- BiMn₂Rh₃ (P3̄m1, no. 164): PET-OMat-S (machine-learned potential) wavenumber of the lowest-lying optical phonon at the Brillouin zone centre (negative if imaginary) 108.0 1/cm
- BaHfPd₂Sb₂ (P3̄m1, no. 164): MACE-MPA-0 (machine-learned potential) wavenumber of the lowest-lying optical phonon at the Brillouin zone centre (negative if imaginary) 68.84 1/cm